compound; space group; method; remark; result
tetragonal N2Pb2Zn; I4/mmm, tetragonal; DFT (PBE); -; volume 18.9 Å^3/atom
hexagonal InTe4V; P-6m2, hexagonal; PBE+D3(BJ); doubtful; "ρ 7.125 g/cc; average nearest-neighbor distance 2.835 Å; lattice parameter along the a axis 3.743 Å; lattice parameter c 12.99 Å; avg. NN distance at the In site (6 neighbors) 2.967 Å"